{"formula": "LiNbO3-type ZnSnO3", "sg": "R3c", "xc": "PBEsol", "elastic stiffness coefficient c33 [GPa]": 252.8, "elastic stiffness coefficient c44 [GPa]": 73.25, "ν_H": 0.316, "aggregate compressional wave velocity V_P [km s⁻¹]": 6.496, "v_t (polycrystal) [km s⁻¹]": 3.371, "Debye temperature from elastic constants [K]": 501.5}
{"formula": "MnNiP", "sg": "P4/nmm", "xc": "PBEsol", "bulk modulus B [GPa]": 212}
{"formula": "Pd3AuBi6Sb2(0001) surface", "sg": "R-3", "case": "7.9 Å thick", "xc": "MS-B86bl", "remark": "doubtful: the cells may differ in a second way, such as a distortion that only some of them made, so their differences needn't come from the stated change", "work function φ [eV]": 3.98}
{"formula": "AuAs2F12", "sg": "P-1", "xc": "PBEsol", "electronic density of states near the Fermi level (within about 0.4 eV) [states/eV per atom]": 0.180}
{"formula": "Na3Tl2Br5(100) surface", "sg": "C2/m", "case": "18.9 Å thick", "xc": "HSE03+SOC", "ionization potential [eV]": 6.61}
{"formula": "Ti5Si", "sg": "R32", "xc": "r2SCAN", "formation enthalpy [eV/atom]": -0.32}
{"formula": "Sc2Pd5Al", "sg": "Pbam", "xc": "MS1", "electronic density of states near the Fermi level (within about 0.4 eV) [states/eV per atom]": 0.493}
{"formula": "Hf5Ga6", "sg": "Cmmm", "case": "V_Hf⁰ (site 2 of 3), 44-atom supercell", "xc": "v2-sregTM", "electronic density of states near the Fermi level (within about 0.4 eV) [states/eV per atom]": 0.499}
{"formula": "Mg3Nb2O8", "sg": "C2/m", "case": "S_O (next to 1 Nb), sublattice concentration 1/16", "xc": "SevenNet-0 (machine-learned potential)", "energy of substitution [eV]": 3.63}
{"formula": "Mg3HgS4", "sg": "Pmn21", "case": "As substituting for S (site 1 of 3), 1 in 16", "xc": "r2SCAN", "calculated widest gap in the density of states around E_F [eV]": 1.405, "calculated HOMO-LUMO energy gap ΔE_HL [eV]": 0.663}
{"formula": "Ru9Ir", "sg": "P-6m2", "xc": "HSE06", "elastic stiffness coefficient c44 [GPa]": 208.8, "ν_H": 0.245}
{"formula": "Ag4AlGa3Te8", "sg": "P1", "xc": "r2SCAN", "effective mass of electrons [m_e]": 0.11}